Crystal & Functional & Energy difference E(Cmmm) − E(this phase) [eV atom⁻¹] \\
\hline
HfGa2-type TiAl2 & rev-vdW-DF2 & 0.003 \\